[HISS] orthorhombic Tl₂Cu₂GeTe₄(110) slab (Fmm2, No. 42), 12.4 Å film (remark: doubtful: it includes the strain energy of another functional's geometry): surface energy γ = 0.14 J/m²
[r2SCAN meta-GGA] cubic V₃Al(110) slab (Fm3̄m, No. 225), 6.4 Å film: surface energy γ = 2.50 J/m²
[r2SCAN meta-GGA] cubic Fr₂NbBr₆(110) slab (Fm3̄m, No. 225), 11.4 Å film: surface energy γ = 0.11 J/m²
[SevenNet-l3i5 (machine-learned potential)] trigonal PdPtGe(112̄0) slab (P3m1, No. 156), 8.1 Å film: surface energy γ = 0.98 J/m²
[MACE-MPA-0 (machine-learned potential)] α-PbO2-type tin(IV) oxide(110) slab, 11.0 Å film: surface energy γ = 1.27 J/m²
[PET-MAD-S 1.6 (machine-learned potential)] tetragonal Mg₃Ge₂(100) slab (P4₃2₁2, No. 96), 8.0 Å film: surface energy γ = 0.64 J/m²
[DFT (PBEsol)] Nb4RhPt3 (P4/mmm), (110) surface, 5.9 Å film: surface energy γ = 2.64 J/m²
[OFR2] cubic tungsten(IV) oxide (WO₂) (Fm3̄m, No. 225), (110) surface plane, 6.9 Å film (remark: doubtful: it includes the strain energy of another functional's geometry): surface energy γ = 1.07 J/m²